Simulation summary

| compound | symmetry | system | functional | remark | energy of formation [eV/atom] | measured |
|---|---|---|---|---|---|---|
| thallium indium ditelluride | I-4m2, #119 | - | vdW-DF3-opt1 | - | -0.28 | - |
| SrCaSnO4 | Pmc21, #26 | - | PBEsol+D3 | - | -2.68 | - |
| Ga4Al3Sb7 | R3m, #160 | - | DFT-LDA | doubtful: it includes the strain energy of another functional's geometry | -0.16 | - |
| V5RhAl2 | P-4m2 | - | DFT (PBEsol) | - | -0.34 | - |
| PdAgZn2 | Fm-3m, #225 | - | HSE06 hybrid DFT | - | -0.39 | - |
| HgZnS2 | Pna21 | - | r²SCAN+rVV10 | - | -0.64 | - |
| Sr2Y3ScO8 | Pmn21 | - | DFT (PBEsol) | - | -3.42 | - |
| Ta3Cu | Cmmm, #65 | - | PET-OMAD-S (machine-learned potential) | - | 0.07 | - |
| LiTi2Ir3 | P4/mmm | - | r2SCAN meta-GGA | - | -0.83 | - |
| SbSe2 | C2/m | - | MS1 | doubtful: it includes the strain energy of another functional's geometry | -0.17 | - |
| Ag2ZnSiO4 | I-42m | - | r²SCAN+D3(BJ)-ATM | - | -1.58 | - |
| Zr2CdN | Cmcm, #63 | - | HSE06 hybrid DFT | - | -1.06 | - |
| WCo2B4 | Immm, #71 | - | DFT (PBEsol) | - | -0.42 | - |
| LaPdCuGa | R3m, #160 | - | vdW-DF2 | doubtful: it includes the strain energy of another functional's geometry | -0.47 | - |
| SrCaO2 | P4/nmm | 4 + 4 superlattice | r2SCAN meta-GGA | - | -3.10 | - |
| MgHgSe2 | P3m1 | - | SevenNet-l3i5 (machine-learned potential) | - | -0.71 | - |
| Zr2V3Ir | R-3m, #166 | - | HSE06 hybrid DFT | - | -0.52 | - |
| silicon carbide | Ama2, #40 | - | rSCAN | doubtful: it includes the strain energy of another functional's geometry | 0.78 | SiC (β, cubic, F-43m): formation enthalpy -65.3 kJ/mol (298 K) |
| MgZn6O7 | Imm2, #44 | - | DFT-LDA | - | -1.79 | - |
| CuIn3P2S2 | P-4m2, #115 | - | PBEsol+D3(BJ) | - | -0.35 | - |
| ordered W0.5Mo0.5Al | Pmmm, #47 | - | PET-OMAD-S (machine-learned potential) | - | 0.02 | - |
| Na2YBiO4 | P2/m, #10 | - | r2SCAN meta-GGA | - | -2.22 | - |
| LaIrAl6 | P4/mmm, #123 | - | vdW-DF-cx | doubtful: it includes the strain energy of another functional's geometry | -0.54 | - |
| InScB2P4 | I-42m, #121 | - | RPA@r²SCAN | - | -0.23 | - |